DFT results

* MgCd3O [Pm-3m, #221]: GGA-PBEsol Poisson's ratio νH in the Hill approximation 0.446
* CuLuO3 [Pm-3m, #221]: GGA-PBEsol Poisson's ratio νH in the Hill approximation 0.319, polycrystalline P-wave velocity 5.884 km/s, polycrystalline transverse sound velocity 3.033 km/s, Debye temperature from elastic wave velocities 465.0 K
* GaWBa2O6 [Fm-3m, #225]: GGA-PBEsol Poisson's ratio νH in the Hill approximation 0.286, polycrystalline P-wave velocity 5.959 km/s, polycrystalline transverse sound velocity 3.262 km/s, Debye temperature from elastic wave velocities 463.4 K
* titanium(IV) telluride [Pa-3, #205]: rev-vdW-DF2 Poisson's ratio νH in the Hill approximation 0.334, polycrystalline P-wave velocity 4.034 km/s, polycrystalline transverse sound velocity 2.013 km/s, Debye temperature from elastic wave velocities 226.0 K
* C14H10Sb4 [P-1, #2]: rVV10 Poisson's ratio νH in the Hill approximation 0.285
* AlIrTiCa [F-43m, #216]: r²SCAN Poisson's ratio νH in the Hill approximation 0.330, polycrystalline P-wave velocity 5.114 km/s, polycrystalline transverse sound velocity 2.574 km/s, Debye temperature from elastic wave velocities 335.5 K
* InBaO3 [Pm-3m, #221]: GGA-PBEsol Poisson's ratio νH in the Hill approximation 0.295, polycrystalline P-wave velocity 5.253 km/s, polycrystalline transverse sound velocity 2.832 km/s, Debye temperature from elastic wave velocities 383.6 K
* NiCaF6 [R-3, #148]: HSE (remark: doubtful: two programs disagree under PBEsol) Poisson's ratio νH in the Hill approximation 0.132
* Ge7C [P-43m, #215]: r²SCAN Poisson's ratio νH in the Hill approximation 0.216, empirically estimated Vickers hardness 8.949 GPa, polycrystalline P-wave velocity 5.473 km/s, polycrystalline transverse sound velocity 3.294 km/s, Debye temperature from elastic wave velocities 401.1 K
* FeLuSi [I4/mmm, #139]: r²SCAN (remark: doubtful: it relaxed to a cell whose proportions differ from the given one's by over 8%) Poisson's ratio νH in the Hill approximation 0.230, polycrystalline P-wave velocity 4.949 km/s, polycrystalline transverse sound velocity 2.930 km/s, Debye temperature from elastic wave velocities 375.4 K
* InFeRuNb [F-43m, #216]: HSE Poisson's ratio νH in the Hill approximation 0.262, polycrystalline P-wave velocity 6.179 km/s, polycrystalline transverse sound velocity 3.510 km/s, Debye temperature from elastic wave velocities 470.9 K
* CoTa7 [Im-3m, #229]: GGA-PBEsol Poisson's ratio νH in the Hill approximation 0.396, polycrystalline P-wave velocity 4.076 km/s, polycrystalline transverse sound velocity 1.690 km/s, Debye temperature from elastic wave velocities 222.9 K